Computed values

DFT (r2SCAN) run on Cr-doped Σ9 (114)[1-10] symmetric tilt grain boundary in bcc Mo, 0.84 nm² per solute atom (remark: this method missed its lab check) finished: segregation energy at the preferred site with respect to the substitutional position in bulk Mo (negative = exothermic) = -0.73 eV